Simulation summary

[r²SCAN-D4//ωB97X-D3(BJ)] dissociative (e,2e) reaction of gas-phase WO yielding W⁺ and atomic O (remark: not checked against measurements; includes a large, rough spin-orbit shift; a ground state's spin is unsure): 0 K thermochemical threshold energy = 14.85 eV
[CCSD(T)//ωB97X-D3(BJ)] the gas-phase ion-pair formation e⁻ + SeCl(OMe) → Se(OMe)⁺ + Cl⁻ + e⁻ (remark: not checked against measurements): 0 K thermochemical threshold energy = 7.84 eV
[B2GP-PLYP-D3(BJ)//ωB97X-D3(BJ)] gas-phase ion-pair formation e⁻ + GeH(vinyl) → Ge(vinyl)⁺ + H⁻ + e⁻ (remark: not checked against measurements): 0 K thermochemical threshold energy = 9.16 eV
[PBE0-D3(BJ)//ωB97X-D3(BJ)] the gas-phase ion-pair formation e⁻ + WF2(OH) → WF(OH)⁺ + F⁻ + e⁻ (remark: not checked against measurements; a ground state's spin is unsure): 0 K thermochemical threshold energy = 9.73 eV
[PBE0-D3(BJ)//ωB97X-D3(BJ)] H⁺ fragment ion production via e⁻ + PHF → PF + H⁺ + 2e⁻ in the gas phase (remark: not checked against measurements): 0 K thermochemical threshold energy = 16.64 eV
[PBE0-D3(BJ)//ωB97X-D3(BJ)] free-electron attachment to vapor-phase CuCl(OH2) releasing one chlorine atom and leaving Cu(OH2)⁻ as a loosely bound adduct of its fragments (remark: not checked against measurements): 0 K thermochemical threshold energy = 3.24 eV
[r²SCAN-D4//ωB97X-D3(BJ)] the gas-phase dissociative ionization e⁻ + GeHMeCl2 → GeHMeCl + Cl⁺ + 2 e⁻ (remark: not checked against measurements): 0 K thermochemical threshold energy = 17.16 eV
[CCSD(T)//ωB97X-D3(BJ)] the gas-phase dissociative ionization e⁻ + MoF3 → MoF2 + F⁺ + 2 e⁻ (remark: not checked against measurements): 0 K thermochemical threshold energy = 22.74 eV
[PBE0-D3(BJ)//ωB97X-D3(BJ)] H⁻ formation from gaseous GeH3(NCO) by electron-induced ion-pair dissociation, leaving GeH2(NCO)⁺ (remark: not checked against measurements): 0 K thermochemical threshold energy = 10.62 eV
[ωB97M-V//ωB97X-D3(BJ)] gas-phase ion-pair formation e⁻ + SiMe3Et → SiMe3⁺ + C2H5⁻ + e⁻ (remark: not checked against measurements): 0 K thermochemical threshold energy = 10.12 eV
[PBE0-D3(BJ)//ωB97X-D3(BJ)] gas-phase dissociative electron attachment e⁻ + GeMeBr → GeBr⁻ + CH3 (remark: not checked against measurements): 0 K thermochemical threshold energy = 1.22 eV
[ωB97M-V//ωB97X-D3(BJ)] the gas-phase dissociative electron attachment e⁻ + SiCl2(PMe3) → SiCl2⁻ + PMe3 (remark: not checked against measurements): 0 K thermochemical threshold energy = -0.05 eV
[PBE0-D3(BJ)//ωB97X-D3(BJ)] gas-phase dissociative electron attachment e⁻ + MoO2Cl(NMe2) → MoOCl(NMe2)⁻ + O (remark: not checked against measurements): 0 K thermochemical threshold energy = 5.12 eV
[r²SCAN-D4//ωB97X-D3(BJ)] the gas-phase dissociative ionization e⁻ + WSF → WF + S⁺ + 2 e⁻ (remark: not checked against measurements): 0 K thermochemical threshold energy = 16.16 eV
[r²SCAN-D4//ωB97X-D3(BJ)] gas-phase dissociative ionization e⁻ + Zr(OtBu)2 → Zr(OtBu) + OtBu⁺ (rearranged) + 2 e⁻ (remark: not checked against measurements): 0 K thermochemical threshold energy = 10.93 eV
[r²SCAN-D4//ωB97X-D3(BJ)] Ga⁻ + SiH3 channel in DEA to Ga(SiH3) in the gas phase (remark: not checked against measurements; an atom's spin-orbit lowering may be too small): 0 K thermochemical threshold energy = 1.71 eV